compound, system, method, remark, result
"Fe_2 supported on CH3-passivated Si(111), every top-layer Si atom capped by a single CH3", "lowest form found, unreacted with the surface", PBEsol, the same calculation in r2SCAN+rVV10 missed its lab check; an atom lies within the surface; the lowest form lies wholly beneath the top layer; the flat form isn't level, "per-atom energy with the bulk metal as zero 1.21 eV; cohesive energy per atom of the adsorbed cluster, including its bonding to the surface, vs. free atoms (positive = bound) 4.45 eV"
a 2-atom Pd cluster on Ir(111), "lowest form found, unreacted with the surface", RPBE, the same calculation in r2SCAN+rVV10 missed its lab check; this method wrongly makes the bulk metal magnetic, per-atom energy with the bulk metal as zero 0.11 eV